Task: estimate the HSE06@PBE result for the (100) ordered Ge0.25Si0.75O2 surface [No. 65] (slab thickness = 9.1 Å).
Answer: calculated Eg (direct) 4.825 eV

Q: What does GGA-PBE give for fcc calcium?
A: The Voigt-Reuss-Hill Poisson ratio ν_VRH is 0.280, the polycrystalline longitudinal sound velocity is 4.306 km s⁻¹, the transverse acoustic velocity vT in polycrystalline form is 2.381 km s⁻¹ and the θD from elastic constants is 226.9 K.
In the lab, it shows a Poisson's ratio of 0.31 (348 K), a longitudinal speed of sound of 4180 m/s (α (Cu type, fcc)), a transverse speed of sound of 2210 m/s (fcc (A1), 348 K) and a Debye temperature of 230 K (fcc).